Calculations on the (010) surface plane of Zr₅HfN₃ [No. 65] with r²SCAN (remark: on (010), with the saddle 1.11 eV below the gas) yield a dissociative adsorption barrier of gas-phase H₂O (r2SCAN) of 0.00 eV.